| compound | space group | case | functional | calculated E$_g$ [eV] | measured |
|---|---|---|---|---|---|
| Sr$_2$Ag(001) surface | C2/m, no. 12 | 15.0 Å thick | DFT (r2SCAN) | 0.00 | - |
| RaSr$_2$S$_3$ | P-3m1, no. 164 | - | hybrid DFT (HSE06) | 3.28 | - |
| Ti$_5$Sb$_3$ | I4/mcm, no. 140 | - | DFT (r2SCAN) | 0.00 | - |
| AuAg6In2 | C2/m | - | hybrid DFT (HSE06) | 0.00 | - |
| ordered W$_{0.5}$Mo$_{0.5}$C(100) surface | Imm2, no. 44 | 5.8 Å thick | hybrid DFT (HSE06) | 0.00 | bulk W0.5Mo0.5C (hexagonal, P-6m2): band gap = 0 eV (a metal, no gap) |
| SrAg$_2$Bi$_2$(100) surface | P4/nmm, no. 129 | 9.5 Å thick | DFT (r2SCAN) | 0.00 | - |
| CaCuO$_2$(110) surface | Cmmm, no. 65 | 13.5 Å thick | hybrid DFT (HSE06) | 0.00 | bulk CaCuO2 (P4/mmm): band gap = 1.5 eV |
| V4ZnAlC2 | P-6m2 | (11-20) surface, 5.8 Å film | DFT (r2SCAN) | 0.00 | - |
| Ti$_4$AuC$_2$As | P-6m2, no. 187 | - | hybrid DFT (HSE06) | 0.00 | - |
| La3Au2 | Fmmm | - | hybrid DFT (HSE06) | 0.00 | - |
| Hf2ZrTiTe8 | C2/m | sheet, 1 layer | HSE03 | 0.00 | - |
| La$_5$FeAg$_2$(010) surface | Pbam, no. 55 | 6.1 Å thick | hybrid DFT (HSE06) | 0.00 | - |
| Sc$_3$RhCu$_2$(10-10) surface | P-3m1, no. 164 | 11.8 Å thick | hybrid DFT (HSE06) | 0.00 | - |
| BeZnS$_2$(010) surface | Pmn2$_1$, no. 31 | 14.5 Å thick | hybrid DFT (HSE06) | 3.93 | - |
| Ti$_4$In(010) surface | Immm, no. 71 | 3.9 Å thick | hybrid DFT (HSE06) | 0.00 | - |
| WFeIr2 | I4/mmm | - | DFT-PBEsol | 0.00 | - |